DFT results

WTeMoO9 (space group Amm2) | PET-OMAD-S (machine-learned potential) (remark: doubtful: the cell and its end members may not have kept one structure) | excess enthalpy over a mechanical mixture of Cmmm W2MoO9 and Cmmm Te2MoO9: -7.864 meV per atom